Crystal  Case  Functional  Remark  Result
non-polar Pbcn phase of HfO₂  lattice-matched to the polar phase's (011) plane under +2% biaxial strain, in its own preferred orientation by energy  r²SCAN+rVV10  -  effective number of nearest neighbors of Hf 5.9; mean bond length of hafnium atoms 2.077 Å; effective number of nearest neighbors of O 2.9; mean bond length of oxygen atoms 2.078 Å
t-phase Hf₀.₅Zr₀.₅O₂ (space group P42/nmc)  on a (011) polar-phase template at -3% epitaxial strain, in its own energetically favored orientation, one Hf₁₆Zr₁₆O₆₄ quasirandom configuration  r²SCAN+rVV10  the tetragonal cell is distorted, and is tetragonal only on average  effective number of nearest neighbors of Hf 6.3; mean bond length of hafnium atoms 2.116 Å; effective number of nearest neighbors of Zr 6.5; mean bond length of zirconium atoms 2.133 Å; effective number of nearest neighbors of O 3.3; mean bond length of oxygen atoms 2.127 Å